1. AlCuTi (P4/nmm): DFT-HSE06 density of states within about 0.2 eV of the Fermi level 0.504 states/eV per atom
2. TlOCl (Pmmn): HSE06+D3(BJ) computed band gap 1.95 eV
3. H6Li2MgZn (R3), at p = 6 GPa: N12 lowest optical phonon at the zone centre (negative if imaginary) 157.0 cm⁻¹, mean electronic relative permittivity 4.855, long-wavelength refractive index (mean over directions) 2.203, birefringence (extraordinary less ordinary index) 0.028
4. LaAuO3 (Ama2): DFT-r2SCAN lattice constant a 5.704 Å, lattice constant b 13.16 Å, lattice constant c 4.036 Å, density 8.418 g/cm³, mean distance to the nearest neighbour 2.080 Å, mean distance from Au to its 4 nearest neighbours 1.998 Å
5. In2O5Sr2 (I-42m): evGW0@r2SCAN computed band gap 3.10 eV
6. Cd6SeTe5 (R3): MACE-MPA-0+D3(BJ) (machine-learned potential) elastic constant C44 9.03 GPa, Poisson's ratio (Hill average) 0.370, longitudinal speed of sound in a polycrystal 3.079 km/s, transverse speed of sound in a polycrystal 1.396 km/s, elastic Debye temperature 144.8 K
7. Mn5FeAl3 (Fmm2): DFT-PBEsol longitudinal speed of sound in a polycrystal 7.749 km/s, transverse speed of sound in a polycrystal 4.504 km/s, elastic Debye temperature 666.0 K
8. CsKSe (F-43m): DFT-r2SCAN computed band gap 2.20 eV